Computed values

B3LYP-D4/C-PCM gives the Zr-N bond-breaking reaction in wet etching of an oxidized zirconium nitride surface (modeled as the cluster Zr(OH)3-NHZr(OH)3) by aqueous HF (3 further explicit waters, etchant at 1 mol/L, a path on which the metal first binds the new group) (remark: this method missed its lab check; the metal has fewer neighbors than in many solids, so may react far more easily than its film; the metal may hold too few waters; ωB97M-V's barriers on metals are below measured ones; forms with a further bridge, which can be much lower, were left out) a free energy rise between the two structures that determine the ωB97M-V barrier (25 °C) of 52.8 kJ mol⁻¹.